DFT results

wurtzite gallium nitride (space group #186), Ca–S complex (Ca_Ga–S_N), net spin 1 μB at charge +1 and 0 μB at charge 0 / DD-r2SCAN (remark: the carrier changes its orbital on the way; from an extrapolated curve; such barriers missed their lab check, and real ones can be far lower) / classical thermal barrier for hole capture from the 1D configuration-coordinate model, starting charge state 0 0.00 eV
monoclinic HfO2 (space group P21/c), Ti on Hf's site next to a vacancy of O, on the O site with 3 Hf neighbours at a mean 2.08 Å, net spin 2 μB at charge 0 and 1 μB at charge -1, in a metastable form at charge -1 / DFT-r2SCAN (remark: the spin is unsure; the host also self-traps holes; such barriers missed their lab check, and real ones can be far lower) / classical thermal barrier for hole capture from the 1D configuration-coordinate model, starting charge state -1 2.11 eV / ΔEb for h⁺ capture (Marcus), initial charge state -1 2.34 eV
HfZrO4 (HZO) (space group #7), F–H complex (F_O–H_i), on the O site with 1 Hf + 2 Zr neighbours at a mean 2.11 Å, net spin 0 μB at charge 0 and 1 μB at charge -1 / DD-r2SCAN (remark: one charge is never the lowest (negative U); from an extrapolated curve; such barriers missed their lab check, and real ones can be far lower) / classical electron capture barrier at charge 0 from the configuration coordinate diagram 0.00 eV / Marcus barrier height for electron trapping at the defect with charge 0 0.00 eV
cubic yttrium oxide, N-on-O substitution (N_O), net spin 1 μB at charge +2 and 0 μB at charge +1 / HISS (remark: one charge is never the lowest (negative U); the spin is unsure; such barriers missed their lab check, and real ones can be far lower) / classical electron capture barrier at charge +2 from the configuration coordinate diagram 1.37 eV / Marcus barrier height for electron trapping at the defect with charge +2 1.02 eV
C (space group Fd-3m), Cl on C's site, net spin 2 μB at charge +1 and 3 μB at charge 0 / HISS (remark: the spin is unsure; from an extrapolated curve; such barriers missed their lab check, and real ones can be far lower) / classical electron capture barrier at charge +1 from the configuration coordinate diagram 1.33 eV / classical thermal barrier for hole capture from the 1D configuration-coordinate model, starting charge state 0 2.27 eV
beta-silicon nitride, C–C complex (C_Si–C_Si), net spin 0 μB at charge 0 and 1 μB at charge -1, in a metastable form at charge 0 / DFT-HSE06 (remark: one charge is never the lowest (negative U); the pair isn't bound at some charges; such barriers missed their lab check, and real ones can be far lower) / classical electron capture barrier at charge 0 from the configuration coordinate diagram 1.79 eV / Marcus barrier height for electron trapping at the defect with charge 0 1.06 eV / classical thermal barrier for hole capture from the 1D configuration-coordinate model, starting charge state -1 1.22 eV / ΔEb for h⁺ capture (Marcus), initial charge state -1 1.21 eV
β-gallium oxide, F–vacancy complex (F_O–v_Ga), on the Ga site with 4 O neighbours at a mean 1.84 Å and the O site with 3 Ga neighbours at a mean 1.91 Å, net spin 3 μB at charge +1 and 2 μB at charge 0, in a metastable form at charge +1 / DFT-HSE06 (remark: the carrier changes its orbital on the way; the host also self-traps holes; from an extrapolated curve; such barriers missed their lab check, and real ones can be far lower) / classical thermal barrier for hole capture from the 1D configuration-coordinate model, starting charge state 0 0.07 eV / ΔEb for h⁺ capture (Marcus), initial charge state 0 0.08 eV
rutile TiO2 (space group P42/mnm), Pd on Ti's site, net spin 0 μB at charge 0 and 1 μB at charge -1 / HISS (remark: depends on the cell's size; such barriers missed their lab check, and real ones can be far lower) / classical electron capture barrier at charge 0 from the configuration coordinate diagram 0.19 eV / Marcus barrier height for electron trapping at the defect with charge 0 0.14 eV